[r²SCAN+rVV10] monoclinic ordered CuTe0.5Se1.5 (Cc): K_0 = 47 GPa
[r²SCAN+rVV10] hexagonal ordered Ga0.5Al0.5Te (P-6m2): K_0 = 26 GPa
[r2SCAN] orthorhombic intermetallic Mn5Fe3 (Cmmm): K_0 = 120 GPa
[r²SCAN+rVV10] tetragonal AlCu2BS4 (I-4): K_0 = 107 GPa
[r2SCAN] cubic intermetallic MoRe3 (Fm-3m): K_0 = 354 GPa
[r2SCAN] Zn2SeS (R3m): K_0 = 71 GPa
[r²SCAN+rVV10] rhombohedral ordered Hg0.5Zn0.5Te0.5S0.5 (R3m): K_0 = 56 GPa
[r2SCAN] orthorhombic intermetallic FePt5Ga2 (Cmmm): K_0 = 221 GPa
[r2SCAN] tetragonal TaSiAs (P4/nmm): K_0 = 169 GPa
[r²SCAN+rVV10] Hf2ZnN (P63/mmc): K_0 = 158 GPa
[r²SCAN+rVV10] Hg2Cd2ZnSe5 (C2): K_0 = 56 GPa
[r2SCAN] tetragonal manganese palladium indium antimonide Mn2Pd4InSb (P4/mmm): K_0 = 135 GPa
[r²SCAN+U] Ba4Au2O7 (P21/c): K_0 = 83 GPa
[r2SCAN] orthorhombic Mn2Ag3Sr4O4S4 (Ibam): K_0 = 84 GPa
[r²SCAN+rVV10] cubic sodium indium sulfide NaIn5S8 (F-43m): K_0 = 67 GPa
[r2SCAN] cubic calcium rhodium germanide Ca3Rh4Ge4 (I-43m): K_0 = 112 GPa
[r2SCAN] tetragonal strontium bismuth oxide Sr7Bi3O2 (I4/mmm): K_0 = 37 GPa
[r²SCAN+rVV10] rhombohedral indium telluride In3Te4 (R-3m): K_0 = 34 GPa
[r2SCAN] Ta4Ni2N (Fd-3m): K_0 = 260 GPa
[r²SCAN+rVV10] Cd2Sn2AsP3 (C2): K_0 = 65 GPa
[r2SCAN] cubic strontium platinum phosphide SrPt6P2 (Pa-3): K_0 = 183 GPa
[PBEsol] orthorhombic scandium cobalt silicide ScCoSi (Pnma): K_0 = 152 GPa
[r2SCAN] orthorhombic NbZrO4F (P222_1): K_0 = 153 GPa
[r2SCAN] monoclinic calcium pyrotantalate (C2/m): K_0 = 97 GPa